Calculated properties

With r2SCAN+D3(BJ), we obtain for a neutral vacant Ga site in trigonal ordered In0.75Ga0.25Te0.5Se0.5 in P3m1, trigonal (32-atom host supercell) a mean outward shift of the defect site's first shell of neighbours of -0.551 Å and a largest shift of a host atom of 1.055 Å. Calculations on tetragonal CaNiZnP2 in I-4m2, tetragonal with PBEsol yield a formation energy of -0.66 eV/atom. With PBE0@PBE, we obtain for a film with its surfaces parallel to the (100) planes of yttrium phosphate (roughly 10 angstroms thick) an ionization energy of 8.98 eV. Calculations on orthorhombic tungsten trioxide in Cmcm, orthorhombic with PET-OMAD-S (machine-learned potential) yield a bulk modulus of 165 GPa. Experimentally, WO3 (P21/c) has a bulk modulus of 27 GPa. Calculations on a N-for-O substitution (site 9 of 10) in monoclinic Ta2NbVO10 in Pm, monoclinic (10% N doping) with LAK yield a net spin moment of the cell of 1 μB and a largest spin moment on one atom of 0.603 μB. With PBE, we obtain for orthorhombic Ti3WC2 in Ima2, orthorhombic a density of states within about 0.4 eV of the Fermi level of 0.692 states/eV per atom. Calculations on a neutral vacant C site (site 2 of 2) in hexagonal Ti6AlSiC4 in P-6m2, hexagonal (48-atom supercell, elemental reference states) with r2SCAN yield a formation energy of 2.65 eV. Calculations on hexagonal MoTiC2 in P-6m2, hexagonal with PBEsol yield a volume of 11.7 Å³/atom. With HSE06@PBE, we obtain for a tetragonal Na2HgO2(110) slab in I4/mmm, tetragonal (film thickness 9.8 Å) a theoretical band gap of 3.34 eV. With PBEsol, we obtain for trigonal ordered Mg0.5Zn0.5Te in P3m1, trigonal a volume of 30.6 Å³/atom. With EAM (force field), we obtain for monoclinic FeCoPtPdNi8 in Pm, monoclinic a shear modulus (Hill average) of 64.84 GPa, a Young's modulus (Hill average) of 173.6 GPa, a highest zone-centre vibration of the computed cell of 298.5 cm⁻¹, an energy of mixing from Fe2PtPdNi8 and Co2PtPdNi8 in the Pm structure of -2.353 meV/atom, a Poisson's ratio (Hill average) of 0.339 and a longitudinal speed of sound in a polycrystal of 4.995 km/s. Calculations on rock-salt indium nitride with PBE (remark: doubtful: the gap is so narrow that the bands may be crossed or inverted) yield a theoretical band gap of 0.08 eV. Measurements on InN (wurtzite, P63mc) find a band gap of 0.7 eV (298 K, approximate). Calculations on trigonal Nb2O3Se in P3m1, trigonal with PBE+D3(BJ) yield a lattice constant a of 3.065 Å, a lattice constant c of 10.46 Å, a density of 6.099 g/cm³, a mean distance to the nearest neighbour of 2.172 Å and a mean distance from Nb to its 3 nearest neighbours of 2.084 Å. Calculations on monoclinic HfVS4 in P2/m, monoclinic with PBE+D3(BJ) yield a density of states within about 0.2 eV of the Fermi level of 0.455 states/eV per atom, a spin polarisation near the Fermi level of 85.32 % and a largest spin moment on one atom of 1.034 μB. With PBE, we obtain for Sn2Si3CGe4 in Cm a volume of 21.8 Å³/atom. Calculations on a neutral interstitial Li atom in wurtzite silicon carbide (C-rich chemical potentials, 36 atoms per supercell, biaxial ε_∥ = +1.5% in (0001)) with PBE+D4 (remark: doubtful: it includes the strain energy of another functional's geometry) yield a formation energy of 2.72 eV.